Task: estimate the HSE06 on r2SCAN+rVV10 geometries result for a bilayer of WSSe (S-W-Se from the bottom) on MoSSe (Se-Mo-S from the bottom) in AbA CaC stacking (sites lettered from the bottom, anions in capitals, strained to a common lattice) (remark: not checked against measurements).
Answer: computed Eg 1.40 eV

Task: estimate the r2SCAN meta-GGA result for a Zn atom (bonded to 4 O and 1 H; to 4 O without the defect; 1.77 Å from the defect) at interstitial H (charge -1; as H on metal; nearest metals Ga at 1.7 Å, Zn at 1.8 Å, Ga at 2.2 Å, Ga at 2.6 Å and In at 3.5 Å) in amorphous In-Ga-Zn-O (In:Ga:Zn = 1:3:6) (remark: not checked against measurements; a learned potential made the glass; usually not the lowest form at this charge; without the cell's charged background, about 0.2 eV higher per unit of positive charge; with the core hole its sign may differ).
Answer: initial-state Zn 1s core-level shift (CLS) from the mean Zn binding energy in the defect-free film 0.08 eV and Zn 1s binding energy shift in the initial-state approximation, relative to the same atom without the defect -0.10 eV

Task: estimate the rev-vdW-DF2 result for the reaction cyclo[CH(SiCl2)CHCHCHCH]* → cyclo[CH(SiCl)CHCHCHCH]* + Cl* on Si-terminated ZrSi2(021) (axes c < a < b) (remark: this method missed its lab check).
Answer: activation energy from the adsorbed reactant 0.66 eV

Task: estimate the r2SCAN on HSE06 geometries result for P on O's site in monoclinic HfO2 in P21/c (charge 0, spin 1/2, on the O site with 3 Hf at a mean 2.08 Å, about C1 symmetry, nucleus: O with 4 Hf at 2.14 to 2.31 Å, 2.98 Å from the atom with the most spin) (remark: this charge is never the stable one).
Answer: ¹⁷O quadrupolar coupling constant CQ -0.96 MHz and spin density integrated over the atom's Voronoi cell 0.027 electrons

Q: What does HSE06 hybrid DFT give for P-for-B substitution in a suspended h-BN monolayer?
A: The favoured charge state q for EF in the middle of the gap is 0.00 e, the highest stable charge state is 1 e and the minimum stable defect charge q_min is 0.00 e.

Q: What does r2SCAN with HSE06 band edges give for a sulfur dopant on an oxygen site (SO) in rhombohedral yttrium oxide fluoride (best-case growth conditions for incorporation, μ_S = -4.06 eV and μ_O = -6.29 eV with the elemental standard states as zero) (remark: not checked against measurements)?
A: The charge-state +2 formation energy (EF at the VB maximum) is -1.24 eV, the charge-state 0 formation energy (EF at the VB maximum) is 2.48 eV, the charge-state -1 formation energy (EF at the VB maximum) is 8.47 eV, the charge-state -2 formation energy (EF at the VB maximum) is 14.61 eV, the charge-state -3 formation energy (EF at the VB maximum) is 21.02 eV and the charge-state -4 formation energy (EF at the VB maximum) is 27.65 eV.

Task: estimate the LAK on r2SCAN geometries result for a Ga atom (neighbours O at 1.82, 1.84, 1.89 and 1.90 Å; nearest metal Ga at 2.80 Å; 6.34 Å from the defect) at an O vacancy holding one H (charge 0; as H on metal; the missing O was bonded to 2 Ga and 2 Zn; nearest metals Zn at 1.8 Å, Ga at 1.9 Å, Zn at 2.2 Å, Ga at 2.3 Å and Ga at 3.2 Å) in amorphous ternary oxide containing gallium and zinc in a mole ratio of 5 to 1 (remark: not checked against measurements; a learned potential made the glass; the isotropic part lacks core polarization; this form is never the stable one in HSE06).
Answer: a_iso for ⁶⁹Ga 30.0 MHz, ⁶⁹Ga principal HFCC (smallest in magnitude) 27.6 MHz, intermediate-magnitude ⁶⁹Ga A-tensor principal component 27.9 MHz and ⁶⁹Ga hyperfine coupling Azz (largest-magnitude principal value) 34.6 MHz

Task: estimate the r2SCAN meta-GGA result for substitutional N on the O site in amorphous In-Ga-O (In:Ga = 1:5) (at the oxygen site whose three bonds to gallium measured 1.84, 1.90 and 1.98 Å before defect formation) (remark: a learned potential made the glass; not checked against measurements, and a related check on crystals missed; one site in one model; includes a lasting rearrangement of the glass).
Answer: reaction energy for filling the oxygen vacancy with ½N₂ (charge state 0 → -1, Fermi level at the CBM, negative if favorable) -0.35 eV and reaction energy for filling the oxygen vacancy with ½N₂ (charge state +2 → -1, Fermi level at the CBM, negative if favorable) -0.28 eV

Task: estimate the ωB97M-V//ωB97X-D3(BJ) result for the gas-phase dissociative ionization e⁻ + PO(OMe)2 → P(OMe)2⁺ + O + 2 e⁻ (remark: not checked against measurements).
Answer: thermochemical onset at 0 K 11.68 eV

Task: estimate the r2SCAN-D4/SMD//B3LYP-D4 result for aqueous Si–N bond cleavage by F⁻ at a SiH-NH corner site of the Si₄(NH)₆ cage model of silicon nitride (other corners H-terminated) (extra explicit waters: 3, etchant: 1 M, mechanism: associative) (remark: this method missed its lab check; in ωB97M-V/SMD it lies below a neighboring minimum, so is no barrier from that side).
Answer: ΔG(separated reactants → Si-N cleavage TS3) at 25 °C 22.0 kJ/mol

Q: What does r2SCAN meta-GGA give for oxygen interstitial (O_i) in a-In-Ga-Zn-O with In:Ga:Zn = 1:1:2 (peroxide configuration when the defect charge is 0, one O coordinated by two Ga (1.97, 2.05 Å), the other by Ga (1.92 Å) and Zn (1.95 Å)) (remark: a learned potential made the glass; not checked against measurements, and a related check on crystals missed; a single hole may be bound too weakly; one site in one model; includes a lasting rearrangement of the glass)?
A: The effective correlation energy U is -0.41 eV.

Q: What does DFT (PBEsol) give for C_i at the pure screw dislocation, b = (1/2)⟨111⟩, in Mo (molybdenum) in Im3̄m (slip vector 1/2⟨111⟩, line sense along ⟨111⟩, one defect per 8.1 Å of dislocation length)?
A: The shortest bond length of C at the dislocation core is 2.1 angstrom, the q_Löwdin(C) at the dislocation core is -0.73 e, the separation between the most favourable binding site and the centre of the dislocation core is 1.4 angstrom and the ΔV/V (Voronoi) of its most favorable site in the clean core is 2.8 %.

Q: What does RPBE give for a Si dangling bond (backed by three O) near the interface of SiO2 on the polar faces of 4H-SiC (4.6 Å into the amorphous SiO2 from interface 1, the Si face, (0001), of 4H-SiC against SiO2, total charge 0, reaction: Si• + H2 → Si-H + H) (remark: one path at one site in one model; the same calculation in HSE06 missed its lab check)?
A: The energy of the initial state with respect to the neutral dangling bond plus free H₂ is 0.15 eV, the relative energy of the transition state (zero: separated neutral dangling bond and H₂ gas molecule) is 0.72 eV, the energy of the reaction-path end point relative to the neutral dangling bond and H₂ at infinite separation is 0.66 eV and the reaction energy ΔEr with non-interacting reactants and non-interacting products is 0.53 eV.

Q: What does optB88-vdW//r2SCAN+rVV10 give for the reaction H2 → H* + H* on clean (110) surface of NiAl (0.92 nm² supercell) (remark: not checked against measurements)?
A: The ΔE, separated reactants → adsorbed products, annealed surface is -0.46 eV.

Task: estimate the HSE06 (relaxed in HSE06) result for an O vacancy in amorphous In-Ga-Zn oxide (In:Ga:Zn = 5:1:3) (168-atom sample no. 5) (remark: a learned potential made the glass; not checked against measurements; the RPA puts such levels lower in energy; corrected for the glass's own relaxation).
Answer: depth of the thermodynamic transition level ε(+2/0) below the CBM, using the most stable site for each charge -0.32 eV

Task: estimate the rev-vdW-DF2 on r2SCAN+rVV10 geometries result for one H2O molecule in amorphous Si₄₄O₆₆ cell representing SiOₓ at x = 1.5 (remark: not checked against measurements; the glass is a bond-switching model).
Answer: median Ea for permeation (highest transition state on the easiest route through the glass vs. the free gas, n = 5 cells) 0.37 eV and median percolation barrier for diffusion through 5 glass cells, each measured from its deepest site 0.95 eV